rock-salt SnSe (Fm-3m), Cd substituting for Sn, 1 in 16
functional: DFT (PBEsol)
lattice parameter along the a axis: 5.931 Å
avg. dopant–NN distance (6 neighbors): 2.890 Å
change in average atomic volume: -0.773 %

(11-20)-oriented CaMgTe2 surface (P3m1, No. 156), 11.8 Å film
functional: HSE06 hybrid DFT
calculated E_g (direct): 3.244 eV

(10-10)-oriented 4H-SiC surface, 10.7 Å film, hydrogen-capped
functional: HSE06@PBE
CBM depth below vacuum: 2.03 eV

Ta2NbSi6 (C222, No. 21), neutral niobium antisite on the tantalum site, 36-atom cell, from the pure elements
functional: r²SCAN+rVV10
remark: doubtful: it includes the strain energy of another functional's geometry
E_form: -0.23 eV

(010)-oriented TiIrSi2 surface (Pmc21, No. 26), 13.9 Å film
functional: optB88-vdW
E_vac − E_F: 4.94 eV

TaWMoN3 (P3m1, No. 156), chlorine on the nitrogen site (next to 3 Mo and 3 W), 1 in 12
functional: DFT-LDA
electronic density of states near the Fermi level (within about 0.4 eV): 0.345 states/eV per atom

PtPdGeSi (Pmn21, No. 31), neutral platinum antisite on the germanium site, 32-atom cell, from the pure elements
functional: PET-OMAD-S (machine-learned potential)
E_form: 0.68 eV

(110)-oriented MgAgAs-type LuNiSb surface, 6.6 Å film
functional: DFT (PBEsol)
E_vac − E_F: 4.05 eV